Calculated properties

With DFT-r2SCAN, we obtain for La on Hf's site next to Zr on Hf's site in monoclinic HfO2 (P21/c) (charge -1, atom: O with 1 Zr at 1.97 Å, 1 Hf at 2.07 Å and 1 La at 2.26 Å, 2.0 Å from the defect) an O Bader charge q (ground state) of -1.28 e and a change in O Bader charge relative to the perfect crystal of 0.01 e.

Calculations on a surface O atom (bonded to H and Si, and to La of the adsorbate; donating an H bond to O; 0.1 Å above the adsorbate-free surface's top heavy atom) beside intact adsorbed La(iPrCp)3 on α-cristobalite SiO2(101) with 4.9 single silanols per nm² (coverage 0.61 per nm²) with r2SCAN on r2SCAN+rVV10 geometries yield a ground-state QTAIM charge of O of -1.51 e and a Bader charge of O with the core hole (hole charge included) of -0.93 e.

With r2SCAN on r2SCAN+rVV10 geometries, we obtain for an O atom (in C4H10AlO; bonded to C and Al, and to Zn of the surface) of the adsorbed product of the step AlMe2(OiPr) → AlMe(OiPr)* + Me* on pristine (10$\bar{1}$0)-oriented slab of wurtzite-phase ZnO (at a coverage of 0.75/nm²) (remark: the product may have lower forms) a ground-state QTAIM charge of O of -1.34 e, a Bader charge of O with the core hole (hole charge included) of -0.79 e and a Bader electrons gained by the adsorbate upon core-hole creation (overestimates the charge transfer) of 0.20.

Calculations on a complex of a substitutional Al impurity at the Zr site and a substitutional C impurity at the O site in monoclinic ZrO$_{2}$ (charge +3, on the O site with 3 Zr at 2.05 to 2.16 Å, atom: O with 1 C at 1.27 Å and 2 Zr at 2.18 to 2.37 Å, 1.3 Å from the defect) with DFT-r2SCAN yield an O Bader charge q (ground state) of -1.28 e and a change in O Bader charge relative to the perfect crystal of 0.02 e.